Crystal, Space group, Case, Theory, Frequency below which heat is carried (50%) [cm-1], Frequency below which heat is carried (90%) [cm-1]
Al₄Cr₂O₉, "P-3c1, #165", absolute temperature 300 K, r2SCAN+U, 119, 257
CaSnS₂, "P2₁/m, #11", absolute temperature 300 K, r2SCAN+rVV10, 84, 213
AlCrSnO₆, "P4₂nm, #102", absolute temperature 600 K, r2SCAN+U, 90, 281
Sr₃MgIrO₆, "R-3c, #167", absolute temperature 600 K, DFT (r2SCAN), 70, 269
MnSc2Se4, C2/m, at 600 K, DFT (r2SCAN), 56, 177
AgCuCr₄Se₈, "F-43m, #216", absolute temperature 300 K, DFT (r2SCAN), 34, 105
Ca₂Mo₃O₈, "P-1, #2", absolute temperature 600 K, r2SCAN+U, 70, 206
Zr(PO4)F, C2/c, at 300 K, DFT (r2SCAN), 62, 220